DFT results

amorphous In-Ga-Zn-O (In:Ga:Zn = 4:2:3), O atom (bonded to 4 In; 2.54 Å from the defect) at interstitial H (charge -1; as H on metal; nearest metals Zn at 1.7 Å, In at 2.0 Å, Ga at 2.5 Å, Zn at 3.0 Å and In at 3.1 Å) | r²SCAN (remark: not checked against measurements; a learned potential made the glass; usually not the lowest form at this charge; includes a lasting rearrangement of the glass; without the cell's charged background, about 0.2 eV higher per unit of positive charge; with the core hole its sign may differ) | O 1s binding energy shift without final-state effects, relative to the O average in the defect-free film: -0.14 eV | initial-state O 1s core-level binding energy shift relative to the same atom in the defect-free structure: -0.13 eV
amorphous In-Ga-Zn oxide (In:Ga:Zn = 3:1:2), O atom (bonded to 3 In; 3.53 Å from the defect) at an O vacancy (charge 0; the missing O was bonded to 1 In, 1 Ga and 2 Zn; nearest metals Ga at 1.8 Å, Zn at 1.9 Å, Zn at 2.4 Å, In at 2.5 Å and In at 3.4 Å) | r²SCAN (remark: not checked against measurements; a learned potential made the glass; with the core hole its sign may differ) | O 1s binding energy shift without final-state effects, relative to the O average in the defect-free film: -0.47 eV | initial-state O 1s core-level binding energy shift relative to the same atom in the defect-free structure: -0.05 eV
amorphous InGaZnO4 of low density (5.24 g/cm³), O atom (bonded to 2 In and 2 Ga; 3.12 Å from the defect) at an O vacancy (charge 0; the missing O was bonded to 2 Ga and 1 Zn; nearest metals Ga at 1.4 Å, Ga at 1.6 Å, Zn at 2.2 Å, Ga at 3.3 Å and In at 3.3 Å) | r²SCAN (remark: not checked against measurements; a learned potential made the glass; with the core hole its sign may differ) | O 1s binding energy shift without final-state effects, relative to the O average in the defect-free film: 0.25 eV | initial-state O 1s core-level binding energy shift relative to the same atom in the defect-free structure: -0.16 eV
amorphous In-Ga-Zn-O (In:Ga:Zn = 1:2:1), O atom (bonded to 1 In and 2 Ga; to 1 In, 2 Ga and 1 Zn without the defect; 3.45 Å from the defect) at interstitial H (charge +1; as a hydroxyl; nearest metals Zn at 2.3 Å, Ga at 2.5 Å, In at 2.7 Å, Zn at 2.8 Å and Ga at 3.0 Å) | r²SCAN (remark: not checked against measurements; a learned potential made the glass; includes a lasting rearrangement of the glass; without the cell's charged background, about 0.2 eV higher per unit of positive charge; with the core hole its sign may differ) | O 1s binding energy shift without final-state effects, relative to the O average in the defect-free film: -0.07 eV | initial-state O 1s core-level binding energy shift relative to the same atom in the defect-free structure: 0.03 eV
amorphous In-Ga-Zn-O (In:Ga:Zn = 3:1:1), O atom (bonded to 2 In and 2 Zn; 3.43 Å from the defect) at an O vacancy (charge +2; the missing O was bonded to 2 In, 1 Ga and 1 Zn; nearest metals Zn at 2.1 Å, In at 2.4 Å, Ga at 2.5 Å, In at 2.7 Å and Zn at 3.3 Å) | r²SCAN (remark: not checked against measurements; a learned potential made the glass; includes a lasting rearrangement of the glass; without the cell's charged background, about 0.2 eV higher per unit of positive charge; with the core hole its sign may differ) | O 1s binding energy shift without final-state effects, relative to the O average in the defect-free film: -0.21 eV | initial-state O 1s core-level binding energy shift relative to the same atom in the defect-free structure: -0.07 eV
amorphous InGaO_x (In/Ga = 1/1), O atom (bonded to 4 In; 3.56 Å from the defect) at an O vacancy (charge +2; the missing O was bonded to 2 In and 1 Ga; nearest metals In at 2.1 Å, In at 2.4 Å, Ga at 2.6 Å, Ga at 3.6 Å and In at 3.7 Å) | r²SCAN (remark: not checked against measurements; a learned potential made the glass; includes a lasting rearrangement of the glass; without the cell's charged background, about 0.2 eV higher per unit of positive charge; with the core hole its sign may differ) | O 1s binding energy shift without final-state effects, relative to the O average in the defect-free film: -0.40 eV | initial-state O 1s core-level binding energy shift relative to the same atom in the defect-free structure: -0.01 eV
amorphous In-Ga-Zn-O (In:Ga:Zn = 2:2:1), O atom (bonded to 2 In and 1 Ga; 2.68 Å from the defect) at interstitial H (charge -1; as H on metal; nearest metals Ga at 1.5 Å, Ga at 2.5 Å, In at 2.6 Å, In at 3.0 Å and In at 3.1 Å) | r²SCAN (remark: not checked against measurements; a learned potential made the glass; usually not the lowest form at this charge; includes a lasting rearrangement of the glass; without the cell's charged background, about 0.2 eV higher per unit of positive charge; with the core hole its sign may differ) | O 1s binding energy shift without final-state effects, relative to the O average in the defect-free film: -0.51 eV | initial-state O 1s core-level binding energy shift relative to the same atom in the defect-free structure: -0.10 eV
amorphous In-Ga-Zn oxide (In:Ga:Zn = 2:1:1), O atom (neighbours Ga at 1.87 Å (which has 4 O), Zn at 1.96 Å (4 O), In at 2.21 Å (6 O), In at 2.59 Å (6 O)), defect-free, quenched sample 7 | r²SCAN (remark: not checked against measurements; a learned potential made the glass) | O 1s binding energy shift without final-state effects, relative to the O average in the defect-free film: 0.23 eV
Ga<sub>2</sub>O<sub>3</sub> (amorphous), O atom (bonded to 3 Ga; 3.38 Å from the defect) at interstitial H (charge +1; as a hydroxyl; nearest metals Ga at 2.3 Å, Ga at 2.4 Å, Ga at 2.5 Å, Ga at 2.7 Å and Ga at 3.1 Å) | r²SCAN (remark: not checked against measurements; a learned potential made the glass; without the cell's charged background, about 0.2 eV higher per unit of positive charge; with the core hole its sign may differ) | O 1s binding energy shift without final-state effects, relative to the O average in the defect-free film: -0.32 eV | initial-state O 1s core-level binding energy shift relative to the same atom in the defect-free structure: 0.22 eV
amorphous InGaO_x (In/Ga = 1/5), O atom (bonded to 1 In and 2 Ga; 3.52 Å from the defect) at an O vacancy (charge +2; the missing O was bonded to 3 Ga; nearest metals Ga at 1.7 Å, Ga at 2.1 Å, Ga at 2.2 Å, Ga at 2.4 Å and Ga at 3.2 Å) | r²SCAN (remark: not checked against measurements; a learned potential made the glass; without the cell's charged background, about 0.2 eV higher per unit of positive charge; with the core hole its sign may differ) | O 1s binding energy shift without final-state effects, relative to the O average in the defect-free film: -0.09 eV | initial-state O 1s core-level binding energy shift relative to the same atom in the defect-free structure: 0.26 eV
amorphous InGaO_x (In/Ga = 3/1), O atom (bonded to 4 In; 3.86 Å from the defect) at interstitial H (charge -1; as a hydroxyl; nearest metals In at 2.6 Å, In at 2.6 Å, In at 2.6 Å, In at 2.8 Å and In at 3.1 Å) | r²SCAN (remark: not checked against measurements; a learned potential made the glass; it may ionize in a larger cell; metals trap two of the electrons, and in HSE06 such forms are almost never as stable as charge +1; includes a lasting rearrangement of the glass; without the cell's charged background, about 0.2 eV higher per unit of positive charge; with the core hole its sign may differ) | O 1s binding energy shift without final-state effects, relative to the O average in the defect-free film: -0.24 eV | initial-state O 1s core-level binding energy shift relative to the same atom in the defect-free structure: -0.49 eV
amorphous In-Ga-Zn-O (In:Ga:Zn = 2:3:1), O atom (bonded to 2 In and 1 Ga; to 3 In and 1 Ga without the defect; 2.19 Å from the defect) at an O vacancy holding one H (charge +1; as H on metal; the missing O was bonded to 1 In and 2 Ga; nearest metals Ga at 2.0 Å, In at 2.0 Å, Ga at 2.4 Å, Ga at 3.5 Å and Zn at 3.5 Å) | r²SCAN (remark: not checked against measurements; a learned potential made the glass; without the cell's charged background, about 0.2 eV higher per unit of positive charge; with the core hole its sign may differ) | O 1s binding energy shift without final-state effects, relative to the O average in the defect-free film: 0.18 eV | initial-state O 1s core-level binding energy shift relative to the same atom in the defect-free structure: 0.12 eV
amorphous In-Ga-Zn-O (In:Ga:Zn = 10:1:1), O atom (bonded to 4 In; 3.02 Å from the defect) (the higher in shift of 2 such) at an O vacancy (charge +2; the missing O was bonded to 4 In; nearest metals In at 2.1 Å, In at 2.3 Å, In at 2.7 Å, In at 2.9 Å and In at 3.2 Å) | r²SCAN (remark: not checked against measurements; a learned potential made the glass; without the cell's charged background, about 0.2 eV higher per unit of positive charge; with the core hole its sign may differ) | O 1s binding energy shift without final-state effects, relative to the O average in the defect-free film: 0.10 eV | initial-state O 1s core-level binding energy shift relative to the same atom in the defect-free structure: 0.05 eV
amorphous InZnO_x (In/Zn = 1/1), O atom (bonded to 2 In and 2 Zn; 3.85 Å from the defect) at an O vacancy (charge +2; the missing O was bonded to 3 In and 2 Zn; nearest metals In at 2.0 Å, In at 2.4 Å, Zn at 2.5 Å, Zn at 2.7 Å and In at 2.7 Å) | r²SCAN (remark: not checked against measurements; a learned potential made the glass; without the cell's charged background, about 0.2 eV higher per unit of positive charge; with the core hole its sign may differ) | O 1s binding energy shift without final-state effects, relative to the O average in the defect-free film: 0.10 eV | initial-state O 1s core-level binding energy shift relative to the same atom in the defect-free structure: 0.01 eV
amorphous Ga-Zn oxide (Ga:Zn = 5:1), O atom (bonded to 3 Ga; 3.62 Å from the defect) at interstitial H (charge -1; as H on metal; nearest metals Ga at 1.6 Å, Ga at 2.5 Å, Ga at 2.8 Å, Ga at 3.0 Å and Ga at 3.3 Å) | r²SCAN (remark: not checked against measurements; a learned potential made the glass; usually not the lowest form at this charge; without the cell's charged background, about 0.2 eV higher per unit of positive charge; with the core hole its sign may differ) | O 1s binding energy shift without final-state effects, relative to the O average in the defect-free film: -0.52 eV | initial-state O 1s core-level binding energy shift relative to the same atom in the defect-free structure: -0.32 eV
amorphous In-Ga-Zn-O (In:Ga:Zn = 2:1:2), O atom (of a hydroxyl; neighbours Zn at 2.01 Å (which has 5 O), In at 2.25 Å (4 O); H at 0.981 Å; 0.98 Å from the defect) at interstitial H (charge -1; as a hydroxyl; nearest metals Zn at 2.4 Å, Zn at 2.4 Å, Zn at 2.6 Å, In at 2.9 Å and In at 3.0 Å) | r²SCAN (remark: not checked against measurements; a learned potential made the glass; it may ionize in a larger cell; metals trap two of the electrons, and in HSE06 such forms are almost never as stable as charge +1; includes a lasting rearrangement of the glass; without the cell's charged background, about 0.2 eV higher per unit of positive charge; with the core hole its sign may differ) | O 1s binding energy shift without final-state effects, relative to the O average in the defect-free film: -0.39 eV | initial-state O 1s core-level binding energy shift relative to the same atom in the defect-free structure: -0.06 eV
amorphous In-Ga-Zn-O (In:Ga:Zn = 5:1:6), O atom (neighbours Zn at 2.03 Å (which has 4 O), In at 2.10 Å (5 O), In at 2.11 Å (6 O), In at 2.17 Å (6 O); 3.94 Å from the defect) at an O vacancy holding one H (charge -1; as H on metal; the missing O was bonded to 1 In and 3 Zn; nearest metals Zn at 1.6 Å, Zn at 1.8 Å, In at 2.0 Å, Zn at 2.2 Å and Zn at 3.1 Å) | r²SCAN (remark: not checked against measurements; a learned potential made the glass; it may ionize in a larger cell; metals trap two of the electrons, and in HSE06 such forms are almost never as stable as charge +1; without the cell's charged background, about 0.2 eV higher per unit of positive charge; with the core hole its sign may differ) | O 1s binding energy shift without final-state effects, relative to the O average in the defect-free film: -0.20 eV | initial-state O 1s core-level binding energy shift relative to the same atom in the defect-free structure: -0.61 eV
amorphous In-Ga-Zn-O (In:Ga:Zn = 5:1:3), O atom (bonded to 2 In and 2 Zn; 3.59 Å from the defect) at an O vacancy holding one H (charge +1; as H on metal; the missing O was bonded to 3 In and 1 Zn; nearest metals In at 2.0 Å, In at 2.4 Å, In at 2.5 Å, Zn at 2.9 Å and In at 3.4 Å) | r²SCAN (remark: not checked against measurements; a learned potential made the glass; the structure isn't a minimum in HSE06; without the cell's charged background, about 0.2 eV higher per unit of positive charge; with the core hole its sign may differ) | O 1s binding energy shift without final-state effects, relative to the O average in the defect-free film: -0.60 eV | initial-state O 1s core-level binding energy shift relative to the same atom in the defect-free structure: -0.28 eV
amorphous InGaO_x (In/Ga = 2/1), O atom (bonded to 3 In and 1 Ga; 3.03 Å from the defect) at interstitial H (charge +1; as a hydroxyl; nearest metals Ga at 2.5 Å, Ga at 2.6 Å, Ga at 2.6 Å, In at 2.8 Å and In at 2.9 Å) | r²SCAN (remark: not checked against measurements; a learned potential made the glass; without the cell's charged background, about 0.2 eV higher per unit of positive charge; with the core hole its sign may differ) | O 1s binding energy shift without final-state effects, relative to the O average in the defect-free film: -0.14 eV | initial-state O 1s core-level binding energy shift relative to the same atom in the defect-free structure: 0.10 eV
amorphous In-Ga-Zn-O (In:Ga:Zn = 4:1:1), O atom (bonded to 3 In and 1 Zn; 2.58 Å from the defect) at an O vacancy holding one H (charge -1; as H on metal; the missing O was bonded to 3 In and 1 Zn; nearest metals Zn at 1.6 Å, In at 2.1 Å, In at 2.2 Å, In at 3.6 Å and In at 3.7 Å) | r²SCAN (remark: not checked against measurements; a learned potential made the glass; it may ionize in a larger cell; metals trap two of the electrons, and in HSE06 such forms are almost never as stable as charge +1; includes a lasting rearrangement of the glass; without the cell's charged background, about 0.2 eV higher per unit of positive charge; with the core hole its sign may differ) | O 1s binding energy shift without final-state effects, relative to the O average in the defect-free film: 0.42 eV | initial-state O 1s core-level binding energy shift relative to the same atom in the defect-free structure: 0.24 eV
amorphous Ga-Zn oxide (Ga:Zn = 1:2), O atom (bonded to 1 Ga and 3 Zn; 3.85 Å from the defect) at interstitial H (charge +1; as a hydroxyl; nearest metals Zn at 2.3 Å, Zn at 2.4 Å, Ga at 2.5 Å, Zn at 2.5 Å and Zn at 2.6 Å) | r²SCAN (remark: not checked against measurements; a learned potential made the glass; without the cell's charged background, about 0.2 eV higher per unit of positive charge; with the core hole its sign may differ) | O 1s binding energy shift without final-state effects, relative to the O average in the defect-free film: 0.02 eV | initial-state O 1s core-level binding energy shift relative to the same atom in the defect-free structure: 0.27 eV
amorphous In-Ga-Zn oxide (In:Ga:Zn = 1:3:2), O atom (bonded to 2 Ga and 1 Zn; 2.61 Å from the defect) at an O vacancy (charge 0; the missing O was bonded to 2 In and 1 Ga; nearest metals Ga at 1.6 Å, In at 1.7 Å, In at 2.2 Å, Zn at 2.7 Å and Ga at 2.7 Å) | r²SCAN (remark: not checked against measurements; a learned potential made the glass; with the core hole its sign may differ) | O 1s binding energy shift without final-state effects, relative to the O average in the defect-free film: 0.08 eV | initial-state O 1s core-level binding energy shift relative to the same atom in the defect-free structure: -0.08 eV
amorphous In-Ga-Zn-O (In:Ga:Zn = 3:2:1), O atom (bonded to 2 In and 1 Ga; 3.68 Å from the defect) at interstitial H (charge +1; as a hydroxyl; nearest metals In at 2.5 Å, In at 2.7 Å, In at 2.7 Å, In at 2.9 Å and Ga at 2.9 Å) | r²SCAN (remark: not checked against measurements; a learned potential made the glass; without the cell's charged background, about 0.2 eV higher per unit of positive charge; with the core hole its sign may differ) | O 1s binding energy shift without final-state effects, relative to the O average in the defect-free film: 0.57 eV | initial-state O 1s core-level binding energy shift relative to the same atom in the defect-free structure: 0.04 eV
amorphous In-Ga-Zn-O (In:Ga:Zn = 2:1:3), O atom (bonded to 1 In and 3 Zn; 3.43 Å from the defect) at interstitial H (charge -1; as H on metal; nearest metals In at 1.7 Å, Ga at 2.6 Å, Zn at 2.7 Å, Ga at 2.8 Å and Zn at 3.1 Å) | r²SCAN (remark: not checked against measurements; a learned potential made the glass; usually not the lowest form at this charge; includes a lasting rearrangement of the glass; without the cell's charged background, about 0.2 eV higher per unit of positive charge; with the core hole its sign may differ) | O 1s binding energy shift without final-state effects, relative to the O average in the defect-free film: -0.05 eV | initial-state O 1s core-level binding energy shift relative to the same atom in the defect-free structure: -0.04 eV